DFT results

Y2ScRhGa3Sn2 in Amm2 was studied in DFT (r2SCAN), where its electron occupation of the 4d subshell per yttrium atom equals 2.1, its mean energy of the filled yttrium 4d states measured from the Fermi level equals -2.68 eV, its electron occupation of the 3d subshell per scandium atom equals 1.8, its mean energy of the filled scandium 3d states measured from the Fermi level equals -2.11 eV, its electron occupation of the 4d subshell per rhodium atom equals 8.3 and its mean energy of the filled rhodium 4d states measured from the Fermi level equals -3.01 eV.